Calculated properties

K6GaAs3 (P2_1/m, #11) by r²SCAN+rVV10 → average volume of potassium atoms by Bader partitioning 23.1 Å3, average volume of gallium atoms by Bader partitioning 22.0 Å3, average volume of arsenic atoms by Bader partitioning 47.8 Å3